{"formula": "hexagonal Ca9Si5", "sg": "P6_3/m", "xc": "HSE", "theoretical least direct gap [eV]": 0.68}
{"formula": "tetragonal Bi5ISr8", "sg": "I-4", "xc": "r²SCAN+rVV10", "bulk modulus [GPa]": 31}
{"formula": "orthorhombic CdHg2SeTe2", "sg": "Imm2", "xc": "HSE", "theoretical band gap [eV]": 0.37}
{"formula": "hexagonal Al6Pt4Sm", "sg": "P-6m2", "case": "(10-11)-oriented surface", "xc": "r²SCAN", "surface energy [J/m2]": 1.52}
{"formula": "orthorhombic CoLiNiO4", "sg": "Imma", "xc": "r²SCAN", "formation energy [eV/atom]": -1.48}
{"formula": "tetragonal Al3Mn", "sg": "I4/mmm", "case": "NM calculation", "xc": "r²SCAN", "volume [Å³/atom]": 13.5}
{"formula": "tetragonal Al2VZn", "sg": "P4/mmm", "case": "(111)-oriented surface", "xc": "r²SCAN", "work function [eV]": 4.55}
{"formula": "orthorhombic TaV", "sg": "Cmmm", "case": "(111)-oriented surface", "xc": "r²SCAN", "surface energy [J/m2]": 2.45}